## Hf6NiAs2 [P-62m], on the lattice of Ti6NiAs2
DFT (PBEsol) results
mean nearest-neighbour (NN) spacing: 2.539 Å
mean distance between the Hf site and its first-shell neighbors: 2.816 Å

## NbTi4Mo5 [P4/mmm]
GAM results
mean density of states in a window of roughly ±0.2 eV centred on E_F: 1.632 states/eV per atom

## Si7Ge2Sn5 [R3m], -2.4% biaxial strain in the (10-10) plane, other dimensions held
DFT (PBEsol) results
E_strain: 15.59 meV per atom
avg. in-plane stress (+ = tension): -4.221 GPa

## NbIr3Al2 [P4/mmm]
DFT (PBEsol) results
C33: 403.7 GPa
C44: 162.5 GPa
ν (Hill average): 0.270
longitudinal acoustic velocity (polycrystalline average): 5.632 km/s
v_t (polycrystal): 3.160 km/s
Debye temperature from elastic constants: 433.3 K

## RbLiH2Br2Cl2 [C2], C2 order with 44% unlike pairs
HSE06 hybrid DFT results
volume: 27.7 A^3/atom

## ordered Si0.5Ge2.5N4 [Pm], +1.8% shear strain between [001] and [010]
HSE06 hybrid DFT results
average electron effective mass: 0.30 m_e

## Ga5N2PAs2 [Imm2]
HSE06 hybrid DFT results
remark: doubtful
calculated bandgap energy: 0.31 eV

## TaCo4Al5 [P4/mmm], +0.5% biaxial strain in the (001) plane
DFT-LDA results
mean density of states in a window of roughly ±0.2 eV centred on E_F: 0.519 states/eV per atom